Computed values

1. Li2CaMgBr4Cl2 in #1, [010] axis strained by +2%, remaining dimensions unchanged: r2SCAN lowest optical phonon at the zone centre (negative if imaginary) 59.17 cm⁻¹, mean electronic relative permittivity 3.011, long-wavelength refractive index (mean over directions) 1.735
2. Ni3Zn3Ge in R-3m: r2SCAN volume 13.0 Å³ per atom
3. Fe7Ga in I4/mmm, +3% biaxial strain in the (110) plane: r2SCAN+rVV10 density of states within about 0.2 eV of the Fermi level 0.502 states/eV per atom, spin polarisation near the Fermi level -35.95 %, largest spin moment on one atom 2.758 μB, energy relative to the unstrained cell 8.683 meV/atom, mean in-plane stress, positive in tension 4.168 GPa
4. Si3CSn2 in #44, under biaxial strain of +0.75% in the (100) plane: HSE06 volume 20.7 Å³ per atom